| Formula | Symmetry | Method | Remark | Result |
|---|---|---|---|---|
| Ba₈Ru₃N₈ | C2/m | r²SCAN | - | average volume per atom 22.8 Å^3/atom |
| MgRhBi | F4̄3m | r²SCAN | metallic, and in good metals electrons carry most of the heat | B/G ratio 2.94; P-wave velocity VP 3.92 km s⁻¹; shear sound velocity 1.89 km s⁻¹; average sound velocity 2.13 km s⁻¹; TD 228 K; minimum lattice thermal conductivity 0.56 W/mK |
| Cu₅Au₂Zn | I4/mmm | r²SCAN | - | principal component of the electric field gradient at the zinc site 1.15 ×10²¹ V/m²; Zn-site field-gradient asymmetry parameter 0.00; absolute value of the nuclear quadrupole coupling constant of zinc 3.38 MHz; highest zero-field quadrupole resonance frequency of the Zn nuclei 1.01 MHz |
| CaNi₂Cu₃ | P6/mmm | r²SCAN | - | formation energy from the elements -0.08 eV atom⁻¹ |